Simulation summary

Ca2IrPdZn (space group No. 44) / r²SCAN / nearest-neighbour Ir–Zn distance 2.51 Å / nearest-neighbour Pd–Zn distance 2.62 Å / nearest-neighbour Ca–Pd distance 3.00 Å
Cl2HgO2Pb2 (space group No. 12) / r2SCAN+rVV10 / nearest-neighbour Hg–O distance 2.03 Å / nearest-neighbour Pb–O distance 2.37 Å / nearest-neighbour Hg–Cl distance 3.03 Å
HgTe2Zn (space group No. 31) / r2SCAN+rVV10 / nearest-neighbour Zn–Te distance 2.62 Å / nearest-neighbour Hg–Te distance 2.81 Å
fergusonite lutetium orthoniobate (space group No. 15) / r²SCAN / nearest-neighbour Nb–O distance 1.86 Å / nearest-neighbour Lu–O distance 2.27 Å
BiPO4 (space group P21/m) / r²SCAN / nearest-neighbour P–O distance 1.53 Å / nearest-neighbour Bi–O distance 2.18 Å
Gd3Bi2O8 (space group Cm) / r²SCAN / nearest-neighbour Gd–O distance 2.17 Å / nearest-neighbour Bi–O distance 2.18 Å
CaGeO6W (space group No. 163) / r²SCAN / nearest-neighbour Ge–O distance 1.89 Å / nearest-neighbour W–O distance 1.92 Å / nearest-neighbour Ca–O distance 2.40 Å
Lu2ZnO4 (space group C2/m) / r²SCAN / nearest-neighbour Zn–O distance 1.84 Å / nearest-neighbour Lu–O distance 2.17 Å